Calculated properties

compound	symmetry	theory	remark	magnetization M [μ_B/atom]
rhombohedral As₃Sn₄	R3̄m	r²SCAN+rVV10	-	0.00
orthorhombic sodium lanthanum titanate	Pmn2₁	DFT (r2SCAN)	-	0.00
KNi5TlS2	P4/mmm	DFT (PBE)	-	0.00
tetragonal Ag₂AsPd₈	P4/mmm	DFT (r2SCAN)	-	0.00
hexagonal AsIrSc	P6̄2m	DFT (PBE)	-	0.00
triclinic Li₄O₅Te	P1̄	DFT (r2SCAN)	-	0.00
tetragonal LaNi₂Sb₂	P4/nmm	DFT (r2SCAN)	-	0.00
KLiO	Cmce	r²SCAN+rVV10	-	0.00
rhombohedral BHTi	R3̄m	DFT (r2SCAN)	-	0.00
ZnWS4	I-4	r²SCAN+rVV10	-	0.00
cubic Co₂HfLu	Fm3̄m	DFT (r2SCAN)	-	0.32
cubic europium difluoride	Fm3̄m	DFT (r2SCAN)	the magnetic order is undecided	2.33
ZnCl2	P42/nmc	rev-vdW-DF2	-	0.00
monoclinic CdGa₅Te₆	Cm	DFT (r2SCAN)	-	0.00
tetragonal SbSn₂U	P4/mmm	DFT (r2SCAN)	-	0.00
orthorhombic FNSi	Pca2₁	DFT (r2SCAN)	-	0.00